Crystal & Space group & System & Method & Superconducting temperature by isotropic Eliashberg theory [K] \\
\hline
MoB & P21/m & spin-orbit: if heavy & isotropic Eliashberg theory in r²SCAN & 13.4 \\
cubic zirconium tantalum nitride (Zr$_7$TaN$_8$) & Fm$\bar{3}$m & - & isotropic Eliashberg theory in PBEsol & 11.0 \\